r²SCAN gives C on Si's site near the interface of Al2O3 on 4H-SiC(0001) (4.2 Å into the 4H-SiC from interface 1, the Si face, (0001), of 4H-SiC against Al2O3, at a site bonded to 4 C) (remark: one site in one model; the same calculation in HSE06 missed its lab check) an effective U for charge state 0 of 4.02 eV. TASK predicts that near-interfacial Si-site C in the SiO2/4H-SiC(11-20) system (interface 2, depth 2.1 Å into a-SiO2, 4 oxygen neighbors) (remark: one site in one model; includes a wider rearrangement of the stack; its rebonding leaves an atom further out short of a bond; involves a charge that breaks a bond of the interface's own; not converged with the cell's size; its depth differs with its charge; the same calculation in HSE06 missed its lab check) has an effective U for charge state -1 of 1.43 eV.